Computed values

At the hybrid DFT (HSE06) level, the (11-20) surface of Hf2CSe (space group R3m) (5.1 Å film) shows an ionization potential of 3.7 eV. According to PBEsol+D3, Bi substituting for Te (next to 3 Cd and 1 Mg) in MgCd3S3Te (space group Cm) (1 in 4) (remark: doubtful) has a net spin moment of the cell of 0.294 μB and a largest spin moment on one atom of 0.135 μB. According to DFT (r2SCAN), a (101)-oriented BaMgAu surface (space group P4/nmm) (15.9 Å thin film) has a computed band gap of 0.0 eV. At the HISS level, an In_Sn center in La4SnSb2 (space group I-42d) (1 in every 4 substituted) shows a density of states within about 0.4 eV of the Fermi level of 0.740 states/eV per atom. At the DFT (PBEsol) level, IrCo4Al5 (space group Cmmm) shows a lowest optical phonon at the zone centre (negative if imaginary) of 95.37 cm⁻¹. At the DFT (r2SCAN) level, YAl3N4 (space group Pm-3m) shows a hole mass (harmonic mean over directions) of 0.438 m_e. According to hybrid DFT (HSE06), Pb3O4 (space group Pbam) has a computed widest gap near the Fermi level of 2.040 eV and a computed gap between filled and empty levels of 2.040 eV. In the lab, Pb3O4 (red lead, P42/mbc) shows a band gap of 2.14 eV. At the HSEsol level, a (110)-oriented Rh3Ni surface (space group Pmmm) (8.6 Å thin film) shows a density of states within about 0.2 eV of the Fermi level of 0.885 states/eV per atom. At the HSE12+SOC level, YCu2Zn (space group Pnma) shows a density of states within about 0.4 eV of the Fermi level of 0.373 states/eV per atom. According to DFT (PBEsol), As substituting for Si in Sc2SiTe (space group R-3m) (1 in 7) has a substitution energy of -1.8 eV. At the PBEsol+DMFT level, a neutral O interstitial in MnPt3O6 (space group Cmmm) (30-atom cell) (remark: not the ground state) shows a largest lasting moment of a d shell in the paramagnet of 4.824 μB and a largest instantaneous moment of a d shell of 4.842 μB. At the DFT (r2SCAN) level, Pt substituting for Ni (site 1 of 2) in FePdNi6 (space group P-6m2) (1 in 18) shows a lattice constant a of 5.073 Å, a lattice constant c of 4.150 Å, a mean distance from the doped site to its 12 nearest neighbours of 2.585 Å and a change in volume per atom of 2.195 %.